1. hafnium mononitride (P63/mmc): LDA (remark: doubtful) mean Fermi speed 5.226 10⁵ m/s
2. CsMgF3 (Pm-3m), +3% uniaxial strain along [111], other dimensions held: PBE electron effective mass 0.44 m₀
3. ordered Hf0.5Zr0.5Se1.5Te0.5, atomically thin sheet, biaxial in-plane strain ε = +1%: PBE (remark: doubtful) WF 4.9 eV
4. ordered Ge1.5Si1.5N4 (Pm), (001)-plane biaxial strain: -2%: mBJ (remark: doubtful) directionally averaged hole effective mass (harmonic mean) 6.223 m₀
5. Ta5N6 (P63/mcm), +0.5% uniaxial strain along [11-20]: PBE a-axis lattice constant 5.219 Å, lattice constant c 10.44 Å, crystallographic density D_x 13.29 g cm⁻³, mean nearest-neighbor separation 2.154 Å, shortest center-to-vertex distance in the N coordination polyhedron 2.140 Å, longest N–X distance (X = first-shell neighbor) 2.210 Å [experiment: unstrained Ta5N6 (hexagonal, P63/mcm): a = 5.213, c = 10.426 Å]
6. Ta2Nb3C2N3 (Amm2): PBE DOS near E_F (about ±0.2 eV) 0.496 states/eV per atom
7. cesium manganese trichloride (R-3m), +1.5% uniaxial deformation along [1-100]: PBEsol (remark: not the ground state) electron effective mass 1.45 m₀
8. SnGeSe4, sheet, -1.2% biaxial strain in its plane: PBE strain energy 3.221 meV/atom, mean in-plane stress (σ_xx + σ_yy)/2 (negative in compression) -1.056 N/m
9. KLaHfBiO6 (F-43m): PBEsol V/N 15 Å^3/atom
10. HfV3O8 (C2/m): PET-OMat-S (machine-learned potential) (remark: without LO-TO splitting) highest phonon wavenumber at q = 0 (without LO–TO splitting) 772 cm-1
11. CdPbH3F3 (Pmmm): SevenNet-l3i5 (machine-learned potential) min. optical phonon freq. at Γ (imag. as negative) -295.6 cm-1
12. ordered Cd0.5Mg0.5Te (P3m1): PBE formation energy from the elements -0.7 eV/atom